Computed values

Q: What does HSE03 give for SnPb2GeSe4 (P4/mmm) (remark: doubtful: it includes the strain energy of another functional's geometry)?
A: The energy of mixing from SnPb3Se4 and SnGe3Se4 in the Pm-3m structure is 34.47 meV/atom.